Calculated properties

With r2SCAN meta-GGA, we obtain for LiPbP3O9 (space group P-1) a stiffness coefficient c45 of 2.9 GPa, a stiffness coefficient c46 of -2.4 GPa and a stiffness coefficient c56 of 8.7 GPa. Calculations on Pb3TeO4I2 (space group Amm2) with r2SCAN meta-GGA yield a stiffness coefficient c44 of 19.8 GPa, a stiffness coefficient c55 of 20.9 GPa and a stiffness coefficient c66 of 20.6 GPa. With r2SCAN+rVV10, we obtain for As8 Te3 (space group R-3m, rhombohedral) a stiffness coefficient c11 of 122 GPa, a stiffness coefficient c12 of 34.9 GPa, a stiffness coefficient c13 of 28.4 GPa, a stiffness coefficient c33 of 30.4 GPa, a stiffness coefficient c44 of 30.0 GPa and a stiffness coefficient c14 of -17.7 GPa. Calculations on ordered Cs0.75Na0.25Pb (space group Cmcm, orthorhombic) with r2SCAN meta-GGA yield a stiffness coefficient c44 of 5.9 GPa, a stiffness coefficient c55 of 6.1 GPa and a stiffness coefficient c66 of 5.1 GPa. Calculations on ZrPd6In (space group P4/mmm) with r2SCAN meta-GGA yield a stiffness coefficient c11 of 242 GPa, a stiffness coefficient c12 of 136 GPa, a stiffness coefficient c13 of 136 GPa, a stiffness coefficient c33 of 237 GPa, a stiffness coefficient c44 of 89.1 GPa and a stiffness coefficient c66 of 87.7 GPa. With r2SCAN meta-GGA, we obtain for Al6 Cu6 La1 (space group Immm, orthorhombic) a stiffness coefficient c11 of 219 GPa, a stiffness coefficient c12 of 57.1 GPa, a stiffness coefficient c13 of 66.2 GPa, a stiffness coefficient c22 of 261 GPa, a stiffness coefficient c23 of 34.8 GPa and a stiffness coefficient c33 of 245 GPa. With r2SCAN+rVV10, we obtain for C2H7GdO8S (space group P-1, triclinic) a stiffness coefficient c45 of 0.8 GPa, a stiffness coefficient c46 of 4.9 GPa and a stiffness coefficient c56 of -1.6 GPa. With r2SCAN meta-GGA, we obtain for F6 Ge1 Pd1 (space group R-3, rhombohedral) a stiffness coefficient c11 of 66.1 GPa, a stiffness coefficient c12 of 2.0 GPa, a stiffness coefficient c13 of 31.2 GPa, a stiffness coefficient c33 of 82.3 GPa, a stiffness coefficient c44 of 48.4 GPa and a stiffness coefficient c14 of -22.5 GPa.